Simulation summary

Crystal & Case & Functional & Remark & ΔE$_{ads}$ before reaction (negative if bound) [eV] & Product energy relative to the isolated reactants, at the most favourable site found [eV] \\
\hline
Si(111), with one F on each top Si atom & etch step (*Si)2SiF2 + HF(g) → (*Si)SiF3 + *SiH (HF breaking the Si-Si back bond; once the site has reacted with 1 F2), 1.15 nm² cell & r2SCAN+rVV10 & not checked against measurements; an adsorbed atom starts beneath the surface & -0.23 & -1.29 \\